Simulation summary

Within r2SCAN on HSE06 geometries, a defect pair of a vacant oxygen site and calcium replacing hafnium in monoclinic hafnia (charge -1, spin 1/2, on the O site with 3 Hf at a mean 2.08 Å, about C1 symmetry, nucleus: Hf with 7 O at 2.04 to 2.25 Å, 3.38 Å from the atom with the most spin) (remark: hardly checked against measurements for such a metal; the orbital term is left out, and may be large; the isotropic part lacks core polarization) is found to have an isotropic hyperfine coupling constant of ¹⁷⁷Hf of 17.7 MHz and an axial part (A∥ − A_iso)/2 of the ¹⁷⁷Hf hyperfine tensor of 0.46 MHz.